Computed values

Compound	Space group	Functional	Result
ordered GeSe0.75S0.25	P-1, triclinic	hybrid DFT (HSE06)	calculated layer band gap 2.02 eV
Ag(NO3)2 (silver(II) nitrate)	P21/c, monoclinic	hybrid DFT (HSE06)	calculated layer band gap 1.81 eV
GdSbI6	C2	hybrid DFT (HSE06)	calculated layer band gap 3.40 eV
Sn2P2S6 (tin thiohypodiphosphate)	R-3, rhombohedral	hybrid DFT (HSE06)	calculated layer band gap 2.32 eV
AuNpO2(TeO3)2	C2/m, monoclinic	hybrid DFT (HSE06)	calculated layer band gap 0.96 eV
CoO2 (cobalt dioxide)	P-3m1, trigonal	hybrid DFT (HSE06)	calculated layer band gap 2.50 eV
Ga2AlTe3	C2/m, monoclinic	r2SCAN+rVV10	calculated layer band gap 1.91 eV; calculated layer band gap with spin-orbit coupling 1.83 eV
Pb2HgO2I2	C2/m, monoclinic	hybrid DFT (HSE06)	calculated layer band gap 3.24 eV